Compound  Symmetry  System  Method  Remark  Result
CuFe₂InSe₄  I4̄2m, no. 121  (112) surface, terminated by 3 Se, with Se beneath, from the bulk band edges  r²SCAN  -  valence band maximum below the vacuum level 5.40 eV
AgHg₂AlS₄  I4̄2m, no. 121  (100) surface, terminated by 2 S, with AgHg₂Al beneath  r²SCAN  -  surface energy per unit area 0.39 J/m^2
Ga₂S₃  Imm2, no. 44  Mg substitutional on Ga  DD-RSH-CAM  further charges may be stable  (1-/1+) defect level above the top of the valence band 0.93 eV; (1-/1+) defect level below the bottom of the conduction band 2.22 eV
AuAsS  Pca2₁, no. 29  Se substitutional on S, under the most favorable growth conditions for the defect  r²SCAN+rVV10 with HSE06 band edges  -  defect formation enthalpy with the Fermi energy at midgap -0.01 eV
Mg₂SnSiAs₄  I4̄, no. 82  (101) surface, Mg-terminated, with As and Sn beneath and, on the other side, As-terminated, with Mg beneath  r²SCAN+rVV10  -  mean surface excess energy per unit area 1.03 J/m^2; half the trace of the mean surface stress tensor (tensile positive) 1.8 N/m
Al4SiO8  C2/m  self-trapped hole  r²SCAN  -  self-trapping energy 0.79 eV; energy level above the valence band maximum 2.13 eV; distortion energy E_dist 1.34 eV; hopping energy barrier E_hop 0.12 eV
cubic Laves phase LaAl₂  -  (100) surface, terminated by a half-occupied layer of Al, with La beneath  r²SCAN  -  work function 3.15 eV
SnB₂O₃F₂  P31m, no. 157  Be substitutional on B, under the most favorable growth conditions for the defect  r²SCAN+rVV10 with HSE06 band edges  further charges may be stable  formation energy (charge 0, Fermi level at VBM) 1.36 eV; formation energy (charge -1, Fermi level at VBM) 2.76 eV
BaMg₂P₂  P3̄m1, no. 164  P vacancy defect  r²SCAN+rVV10 with HSE06 band edges  further charges may be stable  spectral width of the emission at T = 300 K (e⁻ capture, initial q = +2) 0.35 eV
Y₃NiAl₃Ge₂  P6̄2m, no. 189  (101̄0) surface, Y-terminated, with Ge beneath  r²SCAN  -  azimuthally averaged tensile surface stress 1.5 N/m
InGaZnO4  P2/m  Al on Zn's site next to F on O's site, an ordered alloy  HSE  -  binding energy of the complex for p-type limit, EF = Ev (positive means attraction) -0.42 eV; binding energy of the complex for EF = Ev + Eg/2 (positive means attraction) -0.42 eV; binding energy of the complex for n-type limit, EF = Ec (positive means attraction) -0.42 eV; binding energy of the complex for neutral defects (positive means attraction) -0.42 eV
Nb3Sb2Te5  I-43m  As on Te's site, site 8c at 0.34 0.34 0.34  r²SCAN with HSE06 band edges  -  (1-/0) defect level above the top of the valence band 0.05 eV; (1-/0) defect level below the bottom of the conduction band 1.20 eV